Computed values

* monoclinic HfO₂, complex formed by substitutional Nb on the Hf site and substitutional C on the O site, charge +2, spin 1/2, on the O site with 3 Hf at a mean 2.08 Å, about C1 symmetry, nucleus: Hf with 7 O at 2.04 to 2.29 Å, 3.06 Å from the atom with the most spin: DD-PBE0 on HSE06 geometries (remark: hardly checked against measurements for such a metal; the isotropic part lacks core polarization) isotropic ¹⁷⁷Hf hyperfine coupling a 16.2 MHz, axial ¹⁷⁷Hf hyperfine coupling b (A∥ = a + 2b) 1.10 MHz